Within PBEsol, trigonal ScYN2 in #156 is found to have a bulk modulus of 141 GPa. Within PET-OMat-S (machine-learned potential), Ti2IrNiSi2 in P21/m is found to have a lowest ω_opt(Γ) (< 0 if imaginary) of 95.69 1/cm. Within LDA, tetragonal Pb2SnNbO6 in #123 (at 10 GPa) is found to have an electronic DOS in a window of about ±0.2 eV centered on the Fermi energy of 0.390 states/eV per atom. Within PET-OMat-S (machine-learned potential), trigonal Mg2ZnO3 in #164 (-1% biaxial strain in the (0001) plane) is found to have an E(ε) − E(0) of 2.175 meV/atom and an average in-plane stress (σ_xx + σ_yy)/2 (tensile > 0) of -3.612 GPa. rhombohedral ordered Hg0.5Cd0.5Te in #160 was studied in PBE+D3(BJ), where its D_calc equals 6.630 g/cc, its average nearest-neighbor distance ⟨d_NN⟩ equals 2.787 Å, its lattice constant a equals 4.626 Å, its c equals 23.04 Å and its average of the 4 shortest interatomic distances from the Hg site equals 3.085 Å. Within GFN1-xTB (tight binding), trigonal InAsAl2P4 in #156 (remark: without LO-TO splitting) is found to have a highest Γ-point phonon frequency of 380 1/cm. Y2AuAgSb4 in P-4m2 was studied in revPBE, where its electronic DOS in a window of about ±0.2 eV centered on the Fermi energy equals 0.318 states/eV per atom. Within PBE, rhombohedral NaSbSeTe in #160 is found to have a ΔH_f of -0.5 eV per atom.